[RPBE//r²SCAN+rVV10] bare Cu(111) following hydrogen adsorption, 6.1 × 10¹⁴ cm⁻² H added, removal of one surface atom as CuH(g), surface area of 0.66 nm² per cell (remark: not checked against measurements; an upper bound): removal energy at the easiest site found, with any ligands taken from the surface = 3.08 eV
[RPBE//r²SCAN+rVV10] Si0.5Ge0.5(100)-(2×1), with one H on each dimer atom, after replacing 6.5 H per nm² by I, removal of one surface atom as SiI4(g), 1.23 nm² cell (remark: not checked against measurements; an upper bound; one random arrangement of the alloy): removal energy at the easiest site found, with any ligands taken from the surface = 1.40 eV
[RPBE//r²SCAN+rVV10] initially bare Si(100), with buckled dimers (p(2×2)), after adsorbing 8.5 Cl per nm², removal of one surface atom as SiCl3(g), 1.18 nm² cell (remark: not checked against measurements; a rebuilt layer, which a real surface needn't reach; an upper bound): removal energy at the easiest site found, with any ligands taken from the surface = 1.67 eV
[r²SCAN+rVV10] initially bare Ge(100), with buckled dimers (p(2×2)), after adsorbing 3.1 O per nm², removal of one surface atom as GeO(g), 1.28 nm² cell (remark: not checked against measurements; a rebuilt layer, which a real surface needn't reach; an upper bound): removal energy at the easiest site found, with any ligands taken from the surface = 2.72 eV